Simulation summary

RPBE//rev-vdW-DF2 run on surface reaction SiH2Cl2_ads → SiH2Cl_ads + Cl_ads on single-crystal Rh(211) (remark: it probably has a faster way to split; the saddle is mainly another motion than the bond's breaking; further bonds break past the saddle) finished: E_TS − E(gas-phase reactant) = 0.19 eV
r²SCAN-D4//ωB97X-D3(BJ) run on intermediate minimum on the potential energy surface for the gas-phase ligand exchange InCl3 + AlH(CH3)2 → InHCl2 + Al(CH3)2Cl, singlet state, old and new bonds both present (remark: not checked against measurements) finished: ΔH_298 with respect to the isolated reactants = -154.9 kJ mol⁻¹